Simulation summary

niobium carbide (space group Fm$\bar{3}$m, no. 225), vacancy-mediated yttrium diffusion, Nb-site substitutional–vacancy pair, vacancy also on the Nb site; RPBE on r2SCAN geometries (remark: not checked against measurements; the ideal crystal is unstable in this method); binding energy of the solute–vacancy pair (positive values mean binding): -0.05 eV
chlorine interstitial defect in amorphous In-Ga-Zn oxide of metal composition In:Ga:Zn = 3:2:1, site average, E$_F$ at the conduction-band edge, referenced to ½Cl$_2$; DD-PBE0 (remark: a learned potential made the glass; not checked against measurements); formation energy in charge state -1: -0.95 eV
amorphous multicomponent oxide with In, Ga and Zn cations in a mole ratio of 1:4:1, Ga atom (bonded to 4 O at 1.81 to 1.93 Å), pristine structure from quench run 5; LAK on r2SCAN geometries (remark: such values missed their lab check; a learned potential made the glass); nuclear quadrupole coupling constant C_Q of ⁷¹Ga: -12.7 MHz
zircon-type hafnium silicate, manganese incorporated on the hafnium sublattice ($\mathrm{Mn_{Hf}}$), charge +2, spin 5/2, about Cs symmetry, nucleus: O with 1 Si at 1.72 Å and 1 Mn at 2.07 Å, 2.07 Å from the atom with the most spin; DFT-HSE06; principal component of A(¹⁷O) with the smallest absolute value: -8.65 MHz; principal component of A(¹⁷O) with the second-largest magnitude: -32.1 MHz; largest-magnitude principal value of the ¹⁷O hyperfine tensor: -45.3 MHz; A$_{iso}$^core(¹⁷O): 17.2 MHz
wurtzite aluminum nitride (space group P6$_3$mc, no. 186), carbon incorporated on the nitrogen sublattice paired with boron incorporated on the aluminum sublattice ($\mathrm{C_{N}}$–$\mathrm{B_{Al}}$), charge 0, spin 1/2, about C1 symmetry, nucleus: B with 1 C at 1.65 Å and 3 N at 1.66 to 1.69 Å, part of the defect, 1.65 Å from the atom with the most spin; PBEsol on HSE06 geometries; isotropic ¹¹B hyperfine coupling constant: -15.6 MHz; ¹¹B anisotropic hyperfine constant b (A∥ = a + 2b): 1.24 MHz; nuclear quadrupole coupling constant of ¹¹B: -1.12 MHz; site spin magnetisation (Voronoi-cell integration): -0.004 electrons
rutile germanium dioxide, rhodium incorporated on the germanium sublattice ($\mathrm{Rh_{Ge}}$); DFT-HSE06; most positive stable charge: 1 e; minimum stable charge state: -1 e
bare ($\bar{1}$11) surface of monoclinic ZrO$_2$, C atom (bonded to 2 H, C and S) of intact adsorbed BuSH, adsorbed at a surface density of 0.75 × 10¹⁴ per cm²; r2SCAN on r2SCAN+rVV10 geometries (remark: at best metastable, as a reacted form is lower); Bader atomic charge q(C) in the electronic ground state: -0.07 e; Bader charge of C with the core hole (hole charge included): -1.07 e; adsorbate's uptake of Bader electrons in response to core ionisation (overstates the charge transfer): 0.16
Ti2N (space group P42/mnm), Ga migration by the vacancy mechanism, on Ti's site, paired with a vacancy of Ti; DFT-r2SCAN (remark: not checked against measurements; the host rearranges differently round the pair and the lone vacancy); binding energy of the solute–vacancy pair (positive values mean binding): 0.49 eV
amorphous Ga-Zn-O with Ga:Zn = 5:1, O atom (bonded to 2 Ga and 1 Zn; 2.87 Å from the defect) at interstitial H (charge -1; as H on metal; nearest metals Ga at 1.6 Å, Ga at 2.7 Å, Ga at 3.2 Å, Ga at 3.2 Å and Zn at 3.4 Å); LAK on r2SCAN geometries (remark: such values missed their lab check; a learned potential made the glass; usually not the lowest form at this charge; includes a lasting rearrangement of the glass); ¹⁷O quadrupolar coupling constant C_Q: 5.35 MHz
Ta ad-cluster of 2 atoms on Si(111) with full H termination, one H to each top Si atom, lowest-energy structure found, surface reactions included; DFT-PBEsol (remark: the same calculation in r2SCAN+rVV10 missed its lab check; it reacts with the surface, and a lower structure may well be missing); E$_b$/n relative to isolated adatoms (positive = attractive): 0.51 eV
H-terminated Ge(110) (one H per surface Ge atom), etch step (*Ge)(*GeH)2GeH → the surface without it + GeH2(g) (GeH2 leaving, with its neighbour's H), supercell cross-section 1.36 nm²; HSE06-D3(BJ)//r2SCAN+rVV10 (remark: r2SCAN+rVV10 missed its lab check on barriers; for the first to leave a perfect terrace; the products lie above the transition state; the saddle covers only part of the step); E$_a$: 2.66 eV; overall activation barrier including desorption (largest uphill energy difference from any state to a later one): 5.03 eV
Al(001) top electrode / P4mm PbTiO$_3$(001) / SrO-terminated SrRuO$_3$(001) bottom electrode stack under short-circuit conditions, TiO$_2$-ended film 17 cation planes thick, cubic perovskite SrRuO$_3$ and fcc Al in-plane matched to the film, abrupt single-domain, down-polarized state reached by spontaneous switching from up; LDA on r2SCAN+rVV10 geometries (remark: the same calculation in HSE06 missed its lab check; an electrode reconstructed; carriers spilled into the film in r2SCAN+rVV10, so barriers and fields reflect a pinned band edge, not the interface); electron barrier Φ$_e$ at the interface with negative bound polarization charge: -0.16 eV; E$_C$ − E$_F$ at the interface that the polarisation points towards: -0.17 eV; hole Schottky barrier height with polarization pointing away from the interface: 1.75 eV; hole Schottky barrier height with polarization pointing toward the interface: 1.76 eV
Th diffusion along the coherent interface of Ir(111) with Ru(0001), matched at 1:1 surface cells, rotated by 0°, Ru strained by 0.5% and 0.5%; RPBE (remark: the same calculation in r2SCAN missed its lab check; an idealized interface); E$_{segr}$ vs the solute in its ground-state site in bulk Ir (<0 = bound): 0.01 eV
α-cristobalite SiO$_2$(101) slab bearing 4.9 single silanols (≡Si-OH) per square nanometer of surface, band of the antisymmetric Mo-C stretch of C bonded to Mo and O (mixed with the skeletal bend at C bonded to Mo and O; skeletal bend at Mo bonded to five C and O; 3 modes per cell) at the reacting site after the step Mo(CO)6 → Mo(CO)5* + CO, supercell cross-section 1.6 nm²; DFT-PBEsol (remark: such values missed their lab check in r2SCAN+rVV10; the product may have lower forms; less sure, as it couples to atoms that were held); intensity-weighted average harmonic wavenumber: 383 1/cm
adsorbed HCO on Ir(111) with preadsorbed PF$_3$ at 2.9 per nm², cell cross-section 1.03 nm^2; rev-vdW-DF2 (remark: this method missed its lab check on clean surfaces); ΔE$_{form}$ with CH$_4$, H$_2$O and H$_2$ gases as the energy reference: 1.15 eV; adsorption energy difference from the bare surface (positive if weaker): 0.02 eV
Si dangling bond back-bonded to three O atoms near the SiO$_2$/Si(001) interface, 3.1 Å into the amorphous SiO2 from interface 1, total charge 0, reaction: Si• + HF → Si-F + H; HSE06 + transition-state theory with a kT/h prefactor (remark: one path at one site in one model; not checked against measurements); log10(k$_f$/s⁻¹) with zero-point energy correction at 125 °C: 3.1; log10(k$_f$/s⁻¹) with zero-point energy correction at 400 °C: 7.4